Computed values

Within SG4, the (010) surface plane of Y2Rh2Zn (C2/c) (film 10.6 angstroms in thickness) is found to have a density of states within about 0.2 eV of the Fermi level of 0.601 states/eV per atom.
Within GGA-PBEsol, neutral Ru_Mo in Nb2MoRu (P4/mmm) (32-atom supercell) is found to have a density of states within about 0.4 eV of the Fermi level of 0.632 states/eV per atom.
BaPtZn (P63/mmc) was studied in PET-OMat-S (machine-learned potential) (remark: without LO-TO splitting), where its top optical phonon equals 166 cm⁻¹.
The (110) surface of K3NbSe2Te2 (Fmm2) (20.2 Å film) was studied in r2SCAN+D3(BJ), where its surface energy equals 0.30 J/m².
Within r²SCAN, TiCo2NiSi2 (P21/m) is found to have a lattice constant a of 5.620 Å, a lattice constant b of 3.624 Å and a lattice constant c of 6.913 Å.
Within GGA-PBEsol, S substituting for Se in FrLiHgSe2 (I-4m2) (1 in 10) is found to have a substitution energy of -0.03 eV.
ordered Mo0.75W0.25O3 (Cm) was studied in vdW-DF-C09 (remark: doubtful: it includes the strain energy of another functional's geometry), where its energy of formation equals -2.13 eV per atom.
Ba3CuIn (C2/m) was studied in HSE06, where its density of states within about 0.2 eV of the Fermi level equals 0.818 states/eV per atom.
Within GGA-PBEsol, a slab cut parallel to the (010) plane of Hf2Co2Zn (roughly 10 angstroms thick, using the ordered phase's crystallographic axes, outermost cobalt atoms replaced by iron) is found to have a mean distance to the nearest neighbour of 2.397 Å, a height between the outermost atoms of 9.691 Å and a distance from a replaced site to the nearest atom of the rest of the film of 2.147 Å.
Within HSE06, neutral Zr_Mo in ZrMoSeTe3 (P3m1) (24-atom supercell, referenced to the pure elements) (remark: doubtful: it includes the strain energy of another functional's geometry) is found to have a defect formation energy of -1.20 eV.
Within r²SCAN, La2Y2Sn2O (I4/mmm) is found to have a lattice constant a of 4.689 Å and a lattice constant c of 17.18 Å.
The (11-20) surface plane of PtFeO2 (R-3m) (film 8.3 angstroms in thickness) was studied in TM, where its work function equals 4.61 eV.
Within r²SCAN, neutral V_O (site 1 of 2) in PtNi2Ag3O6 (C2/m) (36-atom supercell) is found to have a mean outward shift of the defect site's first shell of neighbours of -0.132 Å and a largest shift of a host atom of 0.335 Å.
CaCu2P2 (I4/mmm) was studied in LDA, where its density of states within about 0.4 eV of the Fermi level equals 0.301 states/eV per atom.
Within MACE-MPA-0 (machine-learned potential), Zr substituting for Ta in Ta2GaC MAX phase (P63/mmc) (1 in 16) is found to have a substitution energy of -0.48 eV.
Within vdW-DF3-opt2, the (100) surface plane of Pd2Au6Al (C2/m) (film 7.0 angstroms in thickness) (remark: doubtful: it includes the strain energy of another functional's geometry) is found to have a surface energy of 1.16 J/m².
Within r2SCAN+D3(BJ)+SOC, the (001) surface plane of IrRh8 (I4/mmm) (film 3.8 angstroms in thickness) is found to have a calculated band gap of 0.00 eV.
Within HISS, the (311) surface of K2Pt (Fm-3m) (11.3 Å film) is found to have a calculated band gap of 1.40 eV.
Within HSE06@PBE, the (110) surface plane of antifluorite lithium sulfide (film 8.0 angstroms in thickness) is found to have a calculated band gap of 4.50 eV.
Within MACE-MPA-0 (machine-learned potential), Ga3AlBAs5 (Cm) is found to have a shear modulus (Hill average) of 35.00 GPa, a Young's modulus (Hill average) of 90.45 GPa, a Poisson's ratio (Hill average) of 0.292, a Vickers hardness (empirical estimate) of 5.284 GPa, a longitudinal speed of sound in a polycrystal of 4.994 km/s and a transverse speed of sound in a polycrystal of 2.705 km/s.
Within r2SCAN+D3(BJ)-ATM, ordered Ba0.5Sr0.5Ge (Pmc21) is found to have a density of states within about 0.2 eV of the Fermi level of 0.269 states/eV per atom.
Within r²SCAN, the (11-20) surface of LaInO3 (P63/mmc) (7.6 Å film) is found to have an electron affinity of 2.60 eV.
Neutral V_Ge (next to 3 Hf and 6 Ti) in HfTiGe (P31m) (27-atom supercell, referenced to the pure elements) was studied in HSE06 (remark: doubtful: it includes the strain energy of another functional's geometry), where its defect formation energy equals 3.65 eV.
A (001) film of PtPd3Ag2 (about 8 Å thick (on the ordered crystal's own axes)) was studied in MS-B86bl, where its density of states within about 0.2 eV of the Fermi level equals 1.094 states/eV per atom.
Within DD-r2SCANH, Si_As in NaAg2AsO4 (I-42m) (1 out of 4) (remark: doubtful: a hybrid seldom loses a moment, so this one has probably kept a false state from its start) is found to have a calculated widest gap near the Fermi level of 2.347 eV, a calculated gap between filled and empty levels of 0.000 eV, a net spin moment of the cell of 0.000 μB and a largest spin moment on one atom of 0.000 μB.
The (10-10) surface plane of Sc4IrCu2Al (R-3m) (film 4.0 angstroms in thickness) was studied in LDA, where its density of states within about 0.2 eV of the Fermi level equals 1.063 states/eV per atom.
Hf6PdGa2 (P-62m) was studied in r²SCAN, where its density of states within about 0.4 eV of the Fermi level equals 0.805 states/eV per atom.
As_Ge in Ga2GeS (I-42d) (1 out of 8) was studied in HSE06, where its calculated widest gap near the Fermi level equals 1.366 eV and its calculated gap between filled and empty levels equals 0.000 eV.
Within r2SCAN+D3(BJ), Te_Se (next to 1 Sn and 2 Zr) in ZrSnS2Se2 (C2/m) (1 out of 8) is found to have a lattice constant a of 25.36 Å, a lattice constant b of 3.733 Å, a lattice constant c of 6.594 Å, a mean distance from the doped site to its 3 nearest neighbours of 2.923 Å and a change in volume per atom of 1.862 %.
The (100) surface plane of YMn2Ge2 (I4/mmm) (film 5.8 angstroms in thickness) was studied in PET-OMat-S (machine-learned potential), where its surface energy equals 1.57 J/m².
Within SevenNet-l3i5 (machine-learned potential), Cs3K2AgSb2 (R-3m) is found to have a lowest optical phonon at the zone centre (negative if imaginary) of 15.72 cm⁻¹.
LaRhPtAl2 (P4/nmm) was studied in vdW-DF3-opt1, where its calculated band gap equals 0.00 eV.